r2SCAN gives ordered Y2Ga0.5Al0.5 (space group C2/c, No. 15) a per-atom electron population of the occupied Al(3p) states of 2.6 and an occupied Al 3p band centre relative to EF of -1.41 eV. r2SCAN+rVV10 gives La4SnBi2Se (space group P2/m) a per-atom electron population of the occupied La(5d) states of 2.0, an occupied La 5d band centre relative to EF of -2.03 eV, a per-atom electron population of the occupied La(4f) states of 0.1, an occupied La 4f band centre relative to EF of -1.33 eV, a per-atom electron population of the occupied Sn(5s) states of 1.4 and an occupied Sn 5s band centre relative to EF of -6.53 eV. r2SCAN+rVV10 gives Mg2In2Bi (space group P-1, No. 2) a per-atom electron population of the occupied In(5s) states of 1.5, an occupied In 5s band centre relative to EF of -5.07 eV, a per-atom electron population of the occupied In(5p) states of 2.3, an occupied In 5p band centre relative to EF of -3.29 eV, a per-atom electron population of the occupied Bi(6s) states of 1.9 and an occupied Bi 6s band centre relative to EF of -11.02 eV. r2SCAN predicts that LiNdGeO4 (space group Pbcn, No. 60) has a per-atom electron population of the occupied O(2p) states of 5.0 and an occupied O 2p band center relative to the valence band maximum of -1.91 eV. r2SCAN+rVV10 gives Sb3TeAt7 (space group P3m1, No. 156) a per-atom electron population of the occupied Sb(5s) states of 2.0, an occupied Sb 5s band center relative to the valence band maximum of -8.41 eV, a per-atom electron population of the occupied Sb(5p) states of 2.6, a per-atom electron population of the occupied Te(5s) states of 1.9, an occupied Te 5s band center relative to the valence band maximum of -10.67 eV and a per-atom electron population of the occupied Te(5p) states of 4.2. r2SCAN+rVV10 gives Rb3NaNp2Te6 (space group C2/m, No. 12) a per-atom electron population of the occupied Rb(4p) states of 6.0, an occupied Rb 4p band center relative to the valence band maximum of -10.78 eV, a per-atom electron population of the occupied Np(6d) states of 2.3, a per-atom electron population of the occupied Np(5f) states of 4.0, an occupied Np 5f band center relative to the valence band maximum of -0.75 eV and a per-atom electron population of the occupied Te(5s) states of 1.7. r2SCAN gives BaPtAl3 (space group I4mm) a per-atom electron population of the occupied Ba(5p) states of 5.9, an occupied Ba 5p band centre relative to EF of -13.06 eV, a per-atom electron population of the occupied Pt(5d) states of 9.1, an occupied Pt 5d band centre relative to EF of -3.52 eV, a per-atom electron population of the occupied Al(3p) states of 2.3 and an occupied Al 3p band centre relative to EF of -2.73 eV. r2SCAN predicts that Ca6Ag5Zn (space group Cmmm) has a per-atom electron population of the occupied Ag(4d) states of 9.9, an occupied Ag 4d band centre relative to EF of -5.00 eV, a per-atom electron population of the occupied Zn(3d) states of 10 and an occupied Zn 3d band centre relative to EF of -7.25 eV. r2SCAN+rVV10 gives C28H29NO5 (space group P1, No. 1) a per-atom electron population of the occupied C(2p) states of 2.7, an occupied C 2p band center relative to the valence band maximum of -5.37 eV, a per-atom electron population of the occupied H(1s) states of 0.7, an occupied H 1s band center relative to the valence band maximum of -6.00 eV, a per-atom electron population of the occupied O(2p) states of 4.3 and an occupied O 2p band center relative to the valence band maximum of -4.61 eV. r2SCAN gives Ca2PdZn4Si3 (space group P-4m2, No. 115) a per-atom electron population of the occupied Pd(4d) states of 9.5, an occupied Pd 4d band centre relative to EF of -3.07 eV, a per-atom electron population of the occupied Zn(3d) states of 10, an occupied Zn 3d band centre relative to EF of -7.69 eV, a per-atom electron population of the occupied Si(3p) states of 4.0 and an occupied Si 3p band centre relative to EF of -2.95 eV. r2SCAN predicts that ScMgAg4 (space group C2/m, No. 12) has a per-atom electron population of the occupied Sc(3d) states of 1.9, an occupied Sc 3d band centre relative to EF of -1.88 eV, a per-atom electron population of the occupied Ag(4d) states of 9.8 and an occupied Ag 4d band centre relative to EF of -5.12 eV. r2SCAN gives KCa2Nb3O10 (space group P21/m, No. 11) a per-atom electron population of the occupied K(3p) states of 6.0, an occupied K 3p band center relative to the valence band maximum of -11.09 eV, a per-atom electron population of the occupied Nb(4d) states of 2.6, an occupied Nb 4d band center relative to the valence band maximum of -3.48 eV, a per-atom electron population of the occupied O(2p) states of 5.0 and an occupied O 2p band center relative to the valence band maximum of -2.07 eV. r2SCAN+rVV10 predicts that Cs2LiAmAt6 (space group Fm-3m) has a per-atom electron population of the occupied At(6p) states of 5.4 and an occupied At 6p band center relative to the valence band maximum of -1.57 eV. r2SCAN+rVV10 predicts that K2BiNpS4 (space group P2/m, No. 10) has a per-atom electron population of the occupied Np(5f) states of 4.2, an occupied Np 5f band center relative to the valence band maximum of -0.39 eV, a per-atom electron population of the occupied S(3p) states of 4.8 and an occupied S 3p band center relative to the valence band maximum of -3.08 eV. r2SCAN gives Sc2FeSn2 (space group C2/m, No. 12) a per-atom electron population of the occupied Sn(5p) states of 3.3 and an occupied Sn 5p band centre relative to EF of -2.87 eV. r2SCAN gives Sc5Ru4In (space group P4/mmm, No. 123) a per-atom electron population of the occupied In(5p) states of 2.4 and an occupied In 5p band centre relative to EF of -2.42 eV. r2SCAN predicts that Mg2In9Sn (space group P4/mmm, No. 123) has a per-atom electron population of the occupied In(5s) states of 1.3, an occupied In 5s band centre relative to EF of -4.77 eV, a per-atom electron population of the occupied In(5p) states of 2.0, an occupied In 5p band centre relative to EF of -3.53 eV, a per-atom electron population of the occupied Sn(5s) states of 1.6 and an occupied Sn 5s band centre relative to EF of -6.38 eV. r2SCAN gives HoNiSi2 (space group Cmcm, No. 63) a per-atom electron population of the occupied Ho(5d) states of 2.4, an occupied Ho 5d band centre relative to EF of -3.06 eV, a per-atom electron population of the occupied Ni(3d) states of 8.9, an occupied Ni 3d band centre relative to EF of -2.73 eV, a per-atom electron population of the occupied Si(3p) states of 2.9 and an occupied Si 3p band centre relative to EF of -3.90 eV. r2SCAN gives CuAu3GaAl (space group P21/m, No. 11) a per-atom electron population of the occupied Cu(3d) states of 9.7, an occupied Cu 3d band centre relative to EF of -3.38 eV, a per-atom electron population of the occupied Au(5d) states of 9.6, an occupied Au 5d band centre relative to EF of -5.32 eV, a per-atom electron population of the occupied Ga(4s) states of 1.4 and an occupied Ga 4s band centre relative to EF of -6.80 eV. r2SCAN predicts that Th6C3N2H (space group C2/m, No. 12) has a per-atom electron population of the occupied Th(6d) states of 2.3, an occupied Th 6d band centre relative to EF of -2.53 eV, a per-atom electron population of the occupied Th(5f) states of 0.5, an occupied Th 5f band centre relative to EF of -2.13 eV, a per-atom electron population of the occupied C(2p) states of 3.1 and an occupied C 2p band centre relative to EF of -2.11 eV. r2SCAN+U predicts that Co2Fe3W(PO4)6 (space group R3, No. 146) has a per-atom electron population of the occupied P(3p) states of 1.0, an occupied P 3p band center relative to the valence band maximum of -6.18 eV, a per-atom electron population of the occupied O(2p) states of 5.1 and an occupied O 2p band center relative to the valence band maximum of -4.01 eV. r2SCAN predicts that KNaNb2O6 (space group Pm, No. 6) has a per-atom electron population of the occupied K(3p) states of 6.0, an occupied K 3p band center relative to the valence band maximum of -11.26 eV, a per-atom electron population of the occupied Nb(4d) states of 2.6, an occupied Nb 4d band center relative to the valence band maximum of -3.70 eV, a per-atom electron population of the occupied O(2p) states of 4.9 and an occupied O 2p band center relative to the valence band maximum of -2.31 eV. r2SCAN+U gives AgNi2GaF8 (space group Cmmm, No. 65) a per-atom electron population of the occupied Ga(4p) states of 0.5, an occupied Ga 4p band center relative to the valence band maximum of -7.05 eV, a per-atom electron population of the occupied F(2p) states of 5.7 and an occupied F 2p band center relative to the valence band maximum of -5.51 eV. r2SCAN+rVV10 predicts that C12H11ClN4O (space group P-1, No. 2) has a per-atom electron population of the occupied N(2p) states of 3.8, an occupied N 2p band center relative to the valence band maximum of -4.47 eV, a per-atom electron population of the occupied Cl(3p) states of 5.1 and an occupied Cl 3p band center relative to the valence band maximum of -3.43 eV. r2SCAN gives Ca3Cu2Zn2As4 (space group P-3m1, No. 164) a per-atom electron population of the occupied Cu(3d) states of 9.8, an occupied Cu 3d band center relative to the valence band maximum of -3.54 eV, a per-atom electron population of the occupied Zn(3d) states of 10, an occupied Zn 3d band center relative to the valence band maximum of -8.18 eV, a per-atom electron population of the occupied As(4s) states of 1.8 and an occupied As 4s band center relative to the valence band maximum of -11.77 eV. r2SCAN predicts that SrTi2Ir2 (space group I4/mmm, No. 139) has a per-atom electron population of the occupied Ti(3d) states of 2.8, an occupied Ti 3d band centre relative to EF of -2.35 eV, a per-atom electron population of the occupied Ir(5d) states of 8.2 and an occupied Ir 5d band centre relative to EF of -3.19 eV. r2SCAN predicts that YSc2AuO (space group P4/mmm, No. 123) has a per-atom electron population of the occupied Y(4d) states of 2.2, an occupied Y 4d band centre relative to EF of -2.23 eV, a per-atom electron population of the occupied Sc(3d) states of 1.8, an occupied Sc 3d band centre relative to EF of -1.76 eV, a per-atom electron population of the occupied Au(5d) states of 9.5 and an occupied Au 5d band centre relative to EF of -4.63 eV. r2SCAN+U predicts that Bi2MgNiO6 (space group P21/c, No. 14) has a per-atom electron population of the occupied Bi(6s) states of 1.5, an occupied Bi 6s band centre relative to EF of -9.01 eV, a per-atom electron population of the occupied Bi(6p) states of 1.2, an occupied Bi 6p band centre relative to EF of -4.64 eV, a per-atom electron population of the occupied Ni(3d) states of 8.2 and an occupied Ni 3d band centre relative to EF of -3.26 eV. r2SCAN gives K3Tm(PO4)2 (space group P21/m, No. 11) a per-atom electron population of the occupied O(2p) states of 5.1 and an occupied O 2p band center relative to the valence band maximum of -2.41 eV. r2SCAN gives IrInGa (space group Pnma, No. 62) a per-atom electron population of the occupied Ga(4s) states of 1.0, an occupied Ga 4s band centre relative to EF of -7.02 eV, a per-atom electron population of the occupied Ga(4p) states of 2.1 and an occupied Ga 4p band centre relative to EF of -4.26 eV. r2SCAN predicts that Ti4GaPN2 (space group P-6m2) has a per-atom electron population of the occupied P(3p) states of 3.7, an occupied P 3p band centre relative to EF of -3.94 eV, a per-atom electron population of the occupied N(2p) states of 4.1 and an occupied N 2p band centre relative to EF of -5.56 eV. r2SCAN predicts that CaMgPtGa (space group Amm2) has a per-atom electron population of the occupied Pt(5d) states of 9.3, an occupied Pt 5d band centre relative to EF of -3.52 eV, a per-atom electron population of the occupied Ga(4s) states of 1.5, an occupied Ga 4s band centre relative to EF of -6.24 eV, a per-atom electron population of the occupied Ga(4p) states of 2.8 and an occupied Ga 4p band centre relative to EF of -2.58 eV.